DFT results

r²SCAN predicts that LaMnGe2 in Cmcm has a nearest neighbours (Ge–Ge) of 2.50 Å, a nearest neighbours (Mn–Ge) of 2.54 Å and a nearest neighbours (La–Ge) of 3.25 Å.

r²SCAN predicts that RhPtO₄ in P2/m has a nearest neighbours (Rh–O) of 1.97 Å and a nearest neighbours (Pt–O) of 1.98 Å.

r²SCAN+rVV10 gives CuBrCl₃ in P-1 a nearest neighbours (Cu–Cl) of 2.15 Å and a nearest neighbours (Br–Br) of 2.36 Å.

r²SCAN gives BiGa₃In₃ in R-3 a nearest neighbours (Ga–Ga) of 2.80 Å, a nearest neighbours (In–Ga) of 2.88 Å and a nearest neighbours (In–Bi) of 3.20 Å.

r²SCAN predicts that Sc6RuTe2 in P-62m has a nearest neighbours (Sc–Ru) of 2.66 Å and a nearest neighbours (Sc–Te) of 3.01 Å.

r²SCAN gives Sc2Ir3In in P-3m1 a nearest neighbours (Sc–Ir) of 2.74 Å and a nearest neighbours (Ir–In) of 2.78 Å.

r²SCAN gives BiPd₁₂Mn₃ in P4/mmm a nearest neighbours (Mn–Pd) of 2.74 Å, a nearest neighbours (Pd–Pd) of 2.75 Å and a nearest neighbours (Pd–Bi) of 2.80 Å.

r²SCAN gives TaPt12Sn3 in P4/mmm a nearest neighbours (Pt–Pt) of 2.76 Å, a nearest neighbours (Ta–Pt) of 2.76 Å and a nearest neighbours (Pt–Sn) of 2.80 Å.

r²SCAN+rVV10 predicts that CuGdSrTeS₂ in Cmcm has a nearest neighbours (Cu–S) of 2.32 Å, a nearest neighbours (Cu–Te) of 2.62 Å, a nearest neighbours (Gd–S) of 2.78 Å and a nearest neighbours (Sr–S) of 3.03 Å.

r²SCAN+U predicts that A-site-ordered perovskite Mn₄Cu₃YO₁₂ in Im-3 has a nearest neighbours (Mn–O) of 1.92 Å, a nearest neighbours (Cu–O) of 1.95 Å and a nearest neighbours (Y–O) of 2.52 Å.

r²SCAN predicts that Ti2CrNi in P4/mmm has a nearest neighbours (Ti–Cr) of 2.61 Å and a nearest neighbours (Ti–Ni) of 2.62 Å.

r²SCAN+rVV10 predicts that Cs3Ge2S4 in C2/c has a nearest neighbours (Ge–S) of 2.22 Å and a nearest neighbours (Cs–S) of 3.50 Å.

r²SCAN+rVV10 gives RuAgRb₂Br₆ in C2/m a nearest neighbours (Ru–Br) of 2.53 Å, a nearest neighbours (Ag–Br) of 2.77 Å and a nearest neighbours (Rb–Br) of 3.47 Å.

r²SCAN+rVV10 predicts that Cs2NaNpBr6 in Fm-3m has a nearest neighbours (Na–Br) of 2.83 Å, a nearest neighbours (Np–Br) of 2.86 Å and a nearest neighbours (Cs–Br) of 4.03 Å.

r²SCAN predicts that Na3Th(PO4)(P2O7) in P-1 has a nearest neighbours (P–O) of 1.50 Å, a nearest neighbours (Na–O) of 2.25 Å and a nearest neighbours (Th–O) of 2.34 Å.

r²SCAN gives MnGeN₂ in Pna2₁ a nearest neighbours (Ge–N) of 1.85 Å and a nearest neighbours (Mn–N) of 2.09 Å.

r²SCAN gives ZnRh₆Ni₂ in C2/c a nearest neighbours (Ni–Rh) of 2.60 Å and a nearest neighbours (Rh–Zn) of 2.64 Å.

r²SCAN gives K2Hf3OF12 in R-3m a nearest neighbours (Hf–F) of 1.98 Å, a nearest neighbours (Hf–O) of 2.05 Å and a nearest neighbours (K–F) of 2.67 Å.

r²SCAN gives Ga₃CrTi₄ in I4/mmm a nearest neighbours (Ti–Cr) of 2.66 Å and a nearest neighbours (Ti–Ga) of 2.66 Å.

r²SCAN predicts that Zn₅Au₁₂Ca₂ in R-3m has a nearest neighbours (Au–Zn) of 2.62 Å, a nearest neighbours (Zn–Zn) of 2.69 Å and a nearest neighbours (Ca–Au) of 3.25 Å.

r²SCAN gives Sr2AgSn2 in C2/m a nearest neighbours (Ag–Sn) of 2.84 Å, a nearest neighbours (Sr–Ag) of 3.41 Å and a nearest neighbours (Sr–Sn) of 3.42 Å.

r²SCAN+rVV10 predicts that SbTe₃ in P4/mmm has a nearest neighbours (Sb–Te) of 3.15 Å and a nearest neighbours (Te–Te) of 3.15 Å.

r²SCAN+rVV10 predicts that Cs8Au3Cl4 in C2/m has a nearest neighbours (Cs–Cl) of 3.43 Å and a nearest neighbours (Cs–Au) of 3.51 Å.

r²SCAN+rVV10 gives Hg₂AgTl₂Br₈ in C2/m a nearest neighbours (Hg–Br) of 2.47 Å, a nearest neighbours (Ag–Br) of 2.59 Å and a nearest neighbours (Tl–Br) of 3.31 Å.

r²SCAN+rVV10 gives Np₂I₈Br in P1 a nearest neighbours (Np–Br) of 2.88 Å and a nearest neighbours (Np–I) of 2.90 Å.

r²SCAN gives RhAgS₂ in P6₃/mmc a nearest neighbours (Ag–S) of 2.37 Å and a nearest neighbours (Rh–S) of 2.37 Å.

r²SCAN predicts that Fe₅SiB₂ in I4/mcm has a nearest neighbours (B–B) of 1.84 Å, a nearest neighbours (Fe–B) of 2.15 Å and a nearest neighbours (Fe–Si) of 2.36 Å.

r²SCAN+rVV10 predicts that InHgSCl in R3m has a nearest neighbours (In–S) of 2.50 Å, a nearest neighbours (In–Cl) of 2.75 Å and a nearest neighbours (Hg–S) of 3.63 Å.

r²SCAN+rVV10 predicts that CrCu₂Se₄ in I-42m has a nearest neighbours (Cr–Se) of 2.26 Å and a nearest neighbours (Cu–Se) of 2.36 Å.

r²SCAN predicts that HfTiAs in P4/nmm has a nearest neighbours (Ti–Ti) of 2.63 Å, a nearest neighbours (Ti–As) of 2.66 Å and a nearest neighbours (Hf–As) of 2.76 Å.

r²SCAN+U gives 3R-AgNiO2 in R-3m a nearest neighbours (Ni–O) of 1.97 Å and a nearest neighbours (Ag–O) of 2.06 Å.

r²SCAN gives LaHfSbO6 in P-31c a nearest neighbours (Sb–O) of 1.99 Å, a nearest neighbours (Hf–O) of 2.09 Å and a nearest neighbours (La–O) of 2.47 Å.